First-principles data

According to LAK on r2SCAN geometries, a Zn atom (with a share of the trapped electrons; neighbours O at 1.96, 2.06 and 2.20 Å; nearest metal Zn at 2.42 Å; 2.44 Å from the defect) at interstitial H (charge -1; as a hydroxyl; nearest metals Zn at 2.3 Å, Zn at 2.3 Å, Zn at 2.4 Å, Zn at 2.6 Å and Zn at 2.9 Å) in gallium zinc oxide (amorphous, 1 Ga per 5 Zn) (remark: such values missed their lab check; a learned potential made the glass; it may ionize in a larger cell; metals trap two of the electrons, and in HSE06 such forms are almost never as stable as charge +1; includes a lasting rearrangement of the glass) has a ⁶⁷Zn quadrupole coupling constant (C_Q) of -24.4 MHz and a η (EFG) of 0.73.
According to HSE06 on r2SCAN geometries, a Zn atom (bonded to 4 O at 1.87 to 2.09 Å) (the lower in coupling of 2 such) in amorphous Ga-Zn oxide (Ga:Zn = 1:2) (defect-free, quenched sample 3) (remark: such values missed their lab check; a learned potential made the glass; the sign means little, as η is near 1) has a ⁶⁷Zn quadrupole coupling constant (C_Q) of 21.5 MHz.
According to r²SCAN, a Zn atom (bonded to 4 O; 3.70 Å from the defect) at an O vacancy with one H 2.5 Å away (charge -1; as H on metal; the missing O was bonded to 1 Ga and 2 Zn; the metals nearest to the vacant site are Zn at 1.3 Å, Ga at 1.7 Å, Ga at 2.8 Å, Zn at 2.9 Å and Zn at 3.4 Å) in a-InGaZnO (In:Ga:Zn = 1:3:6) (remark: such values missed their lab check; a learned potential made the glass; metals trap two of the electrons, and in HSE06 such forms are almost never as stable as charge +1) has a ⁶⁷Zn quadrupole coupling constant (C_Q) of 31.7 MHz and a η (EFG) of 0.21.
At the LAK on r2SCAN geometries level, a Zn atom (with a share of the trapped electrons; neighbours O at 1.98 and 1.99 Å; nearest metal Zn at 2.36 Å; 1.65 Å from the defect) at an O vacancy (charge 0; the missing O was bonded to 1 In and 3 Zn; nearest metals Zn at 1.6 Å, Zn at 2.1 Å, Zn at 2.3 Å, In at 2.6 Å and Zn at 3.3 Å) in amorphous In-Zn oxide (In:Zn = 1:5) (remark: such values missed their lab check; a learned potential made the glass) shows a ⁶⁷Zn quadrupole coupling constant (C_Q) of 40.2 MHz and a η (EFG) of 0.69.
At the LAK on r2SCAN geometries level, a Zn atom (bonded to 4 O; 3.25 Å from the defect) at interstitial H (charge -1; as H on metal; nearest metals Ga at 1.6 Å, Zn at 2.2 Å, Ga at 2.5 Å, Zn at 2.9 Å and Zn at 3.0 Å) in amorphous Ga-Zn oxide (Ga:Zn = 1:1) (remark: such values missed their lab check; a learned potential made the glass; usually not the lowest form at this charge) shows a ⁶⁷Zn quadrupole coupling constant (C_Q) of -31.6 MHz.
According to HSE06 on r2SCAN geometries, a Zn atom (bonded to 4 O; 2.87 Å from the defect) at an O vacancy holding one H (charge -1; as H on metal; the missing O was bonded to 2 In and 2 Zn; nearest metals Zn at 1.5 Å, In at 1.7 Å, Zn at 2.1 Å, In at 2.5 Å and In at 3.5 Å) in a-InGaZnO (In:Ga:Zn = 2:1:3) (remark: such values missed their lab check; a learned potential made the glass; it may ionize in a larger cell; metals trap two of the electrons, and in HSE06 such forms are almost never as stable as charge +1) has a ⁶⁷Zn quadrupole coupling constant (C_Q) of -19.4 MHz.
According to r²SCAN, a Zn atom (with a share of the trapped electrons; neighbours O at 1.91 and 1.98 Å; nearest metal Zn at 2.46 Å; 1.92 Å from the defect) at an O vacancy holding one H (charge -1; as H on metal; the missing O was bonded to 5 Zn; nearest metals Zn at 1.8 Å, Zn at 1.9 Å, Zn at 2.1 Å, Zn at 2.2 Å and Zn at 2.3 Å) in indium zinc oxide (amorphous, 1 In per 2 Zn) (remark: such values missed their lab check; a learned potential made the glass; it may ionize in a larger cell; metals trap two of the electrons, and in HSE06 such forms are almost never as stable as charge +1) has a ⁶⁷Zn quadrupole coupling constant (C_Q) of 41.3 MHz and a η (EFG) of 0.51.